First-principles data

compound	case	method	remark	result
arsenic vacancy near the Al$_2$O$_3$/In$_{0.5}$Ga$_{0.5}$As(110) interface	0.6 Å into the In0.5Ga0.5As from interface 1, the upper (110) face of In0.5Ga0.5As against Al2O3, at a site bonded to 1 Al + 2 Ga + 1 In	r²SCAN	one site in one model; the same calculation in HSE06 missed its lab check	effective correlation energy U (charge +2) -0.29 eV; effective correlation energy U (charge +1) 0.88 eV
amorphous InGaZnO4 (cooled at 3 K/ps)	Zn atom (bonded to 4 O; 2.89 Å from the defect) at an O vacancy (charge +2; the missing O was bonded to 1 In and 1 Ga; nearest metals In at 2.3 Å, Zn at 2.9 Å, Ga at 3.1 Å, In at 3.2 Å and In at 3.3 Å)	HSE06 on r2SCAN geometries	such values missed their lab check; a learned potential made the glass; includes a lasting rearrangement of the glass	quadrupole coupling C_Q of ⁶⁷Zn -17.9 MHz